Calculations on the reaction O-H* + Si3H8 → O-SiH2(SiH3)* + SiH4 on amorphous HfO₂ with 6.7 OH per 100 Å² of surface (at a gas pressure of 10 Pa, in a 1.19 nm² simulation cell) with transition-state theory on HSE06-D3(BJ)//r2SCAN+rVV10 (remark: r2SCAN+rVV10 missed its lab check on sticking probabilities; one patch of a glass that a learned potential made; with estimated vibrations) yield a log10 of the rate constant of the reaction from the adsorbed state in s⁻¹ (250 °C) of 1.0.
With transition-state theory on rev-vdW-DF2//r2SCAN+rVV10, we obtain for the reaction Si-H* + Ru(PhEt)(Et-chd) → Si-Ru(Et-chd)(PhEt·H)* (Ru(PhEt)(Et-chd) = (1-ethyl-1,4-cyclohexadiene)(ethylbenzene)ruthenium) on α-cristobalite SiO2(101) with 4.9 Si-H per nm² (1.63 nm² cell, gas at 10 Pa) (remark: this method missed its lab check on sticking probabilities; a lower path may exist; with estimated vibrations) a log10 of the rate constant of the reaction from the adsorbed state in s⁻¹ (250 °C) of -0.9.
With transition-state theory on optB88-vdW//r2SCAN+rVV10, we obtain for the reaction [C5H14NSi]* + Ru(EtCp)2 → EtCp* + [C5H14NSi]Ru(EtCp)* (Ru(EtCp)2 = bis(ethylcyclopentadienyl)ruthenium) at a full inhibitor layer of (dimethylamino)trimethylsilane (bound by SiMe3(NMe2) → SiC5H14N* + ½ H2; 1.9 per nm²) on bare Ru(0001) (1.57 nm² cell, gas at 10 Pa) (remark: not checked against measurements; from a constrained structure, not a true saddle; with estimated vibrations) a log10 of the rate constant of the reaction from the adsorbed state in s⁻¹ (250 °C) of -31.2.
With transition-state theory on rev-vdW-DF2//r2SCAN+rVV10, we obtain for the reaction Ta(NtBu)(NMe2)3 → Ta(NtBu)(NMe2)2* + NMe2* (Ta(NtBu)(NMe2)3 = (tert-butylimido)tris(dimethylamido)tantalum) at a full inhibitor layer of aniline (bound by aniline → C6H6N* + ½ H2; 2.7 per nm²), less one molecule per cell, on clean W(110) (at a gas pressure of 10 Pa, in a 1.48 nm² simulation cell) (remark: not checked against measurements; its electronic state is in doubt; with estimated vibrations) a log10 of the rate constant of the reaction from the adsorbed state in s⁻¹ (250 °C) of -0.2.
Calculations on the reaction RuO4 → RuO3* + O* on Cl(0.5 ML, fourfold hollow)/Cu(100) in a c(2×2) structure (at a gas pressure of 10 Pa, in a 1.01 nm² simulation cell) with transition-state theory on rev-vdW-DF2//r2SCAN+rVV10 (remark: this method missed its lab check on sticking probabilities; a higher saddle may lie on the way; other bonds change too; the saddle may be that of another motion; with estimated vibrations) yield a log10 of the rate constant of the reaction from the adsorbed state in s⁻¹ (250 °C) of 2.5.